Simulation summary

Compound	Symmetry	System	Theory	Remark	¹³C Fermi contact term a [MHz]	b(¹³C) (where A∥ = a + 2b) [MHz]	Local spin population from Voronoi analysis [electrons]
4H-SiC	P63mc	Al on Si's site next to interstitial F, 4H polytype, charge -1, spin 1/2, on the hexagonal site of Si, about C1 symmetry, nucleus: C with 4 Si at 1.87 to 1.89 Å, 2.81 Å from the atom with the most spin	DD-PBE0 on HSE06 geometries	this charge is never the stable one	22.6	6.31	0.059
cubic diamond (carbon)	-	substitutional Ge dopant complexed with a lattice vacancy, charge -1, spin 1/2, about C2h symmetry, nucleus: C with 4 C at 1.53 to 1.56 Å, 1.53 Å from the atom with the most spin, mean of 4 alike	PBEsol on HSE06 geometries	not a gapped ground state in this method	-4.57	0.54	0.001